DFT results

Within r²SCAN, Ir4CuNi3 (Pmm2, No. 25) is found to have a density of states within about 0.4 eV of the Fermi energy of 1.216 states/eV per atom and an E − E(Fmm2 ordering) of -0.357 meV/atom.
Within HSE06, B2PAs (I-42d, No. 122) (-0.8% uniaxial strain along [001]) is found to have a theoretical band gap Eg of 1.72 eV.
Ir3Ga (Fm-3m, No. 225) was studied in PBEsol+SOC, where its magnetization M equals 0.02 μB per atom.
ErCr2Ga2 (I4/mmm, No. 139) was studied in GGA-PBEsol, where its formation enthalpy equals -0.11 eV per atom.
TiTa2W8 (C2/m, No. 12) was studied in r²SCAN, where its theoretical band gap Eg equals 0.00 eV.
Within r²SCAN, CaAg2Ga3 (P6/mmm, No. 191) is found to have a volume per atom of 19.1 Å³ per atom.
Within BEEF-vdW, vanadium dioxide(R) (+4.5% shear strain between [001] and [100]) is found to have a magnetization M of 0.33 μB per atom.
MgAg2HfSe4 (I-4) was studied in r2SCAN+D3(BJ), where its electron effective mass m* equals 0.66 m_0.